Computed values

clean Mo(110), surface Mo atom (bonded to 10 Mo, and to I of the adsorbate; level with the adsorbate-free surface's top heavy atom; one of 6 alike) beside intact adsorbed HfI4, 0.89 nm⁻² coverage / PBEsol ΔSCF on r²SCAN+rVV10 geometries (remark: its lab check passed, but had no case like this; partly dissociated, with a bond stretched by over 18%) / Mo 3d5/2 core-electron binding energy (CEBE) from EF on a scale anchored to one measured line 227.69 eV / binding energy offset of the molybdenum 3d5/2 photoemission peak from the substrate's own peak -0.21 eV